First-principles data

- bare Ru(0001), reaction HfCl4 → HfCl3* + Cl* at a full inhibitor layer of isopropanol (bound by iPrOH → C3H7O* + ½ H2; 3.8 per nm²), 1.57 nm² cell: rev-vdW-DF2//r²SCAN+rVV10 (remark: not checked against measurements; the inhibitors move aside, over an unknown barrier) adsorbed-product state energy with respect to the isolated reactants -1.45 eV
- bare Mo(110), reaction SiMe(NMe2)3 → C7H20N3Si* + H* (by C-H scission; SiMe(NMe2)3 = tris(dimethylamino)(methyl)silane), 1.12 nm² cell: r²SCAN+rVV10 (remark: not checked against measurements) adsorbed-product state energy with respect to the isolated reactants (with annealing of the surface) -2.69 eV